Calculated properties

## ordered Sc0.5In0.5N (P3m1, #156)
optB88-vdW results
computed band gap: 1.35 eV

## ordered Si0.25Ge0.75 (P-4m2, #115), under biaxial strain of +1.2% in the (001) plane
DFT-LDA results
remark: without LO-TO splitting
top optical phonon: 397 cm-1

## BiNbO4 (P-4m2)
r2SCAN meta-GGA results
hole mass (harmonic mean over directions): 0.740 m_e

## MgBe2P2 (P-3m1, #164), [11-20] axis strained by -2.4%, remaining dimensions unchanged
DFT-LDA results
lowest optical phonon at the zone centre (negative if imaginary): 164.2 cm⁻¹
mean electronic relative permittivity: 9.716
long-wavelength refractive index (mean over directions): 3.117

## HfSSe, two-dimensional (2D) nanosheet, biaxial strain ε_∥ = -1%
DFT-LDA results
electron affinity: 5.30 eV

## HfSi3O8 (P2/m, #10)
GGA-PBE results
computed smallest direct gap: 1.816 eV

## Mo3GeSi5 (Cm)
AM05 results
energy of formation: -0.58 eV/atom

## TiMoN2 (Pmm2)
GGA-PBEsol results
longest distance from N to its first shell of neighbours: 2.154 Å

## InAgTe2 (P-421m, #113)
r2SCAN meta-GGA results
lattice constant a: 7.290 Å
lattice constant c: 4.375 Å
density: 6.827 g/cm³
mean distance to the nearest neighbour: 2.882 Å
shortest distance from In to its first shell of neighbours: 2.953 Å
longest distance from In to its first shell of neighbours: 3.137 Å
measured: InAgTe2 (chalcopyrite, I-42d): density = 6.08 g/cm³

## BiOBr (Pnma, #62), +2.25% biaxial strain in (001), no Poisson relaxation
PET-OMat-S (machine-learned potential) results
energy relative to the unstrained cell: 4.586 meV/atom
mean in-plane stress, positive in tension: 1.272 GPa

## Cs2FeGaS4 (C2)
DFT-LDA results
net moment: 0.00 μB/atom

## HfGeSi4N8 (Pm, #6), uniaxial strain ε = +2.25% along [010]
r2SCAN meta-GGA results
computed smallest direct gap: 3.416 eV